DFT results

We ran PET-MAD-S 1.6 (machine-learned potential) on neutral Rh_Au (next to 6 Rh and 8 Zn) in trigonal Rh2Au3Zn4 [P-3m1, No. 164] (relative to the pure elements, supercell of 36 atoms) and found that its formation energy is -0.62 eV. When the (0001) surface of Sc4HfAl2 [R-3m] (14.5 Å film) is calculated with PBEsol, the surface energy is 1.29 J/m2. We ran MS-B86bl on cubic Pd4Al [P2_13, No. 198] and found that its density of states within about 0.4 eV of the Fermi level is 0.706 states/eV per atom. When Na_Ag in tetragonal AgAuGa2Se4 [I-4, No. 82] (sublattice concentration 1/5) is calculated with PET-OMat-S (machine-learned potential), the substitution energy is -1.48 eV.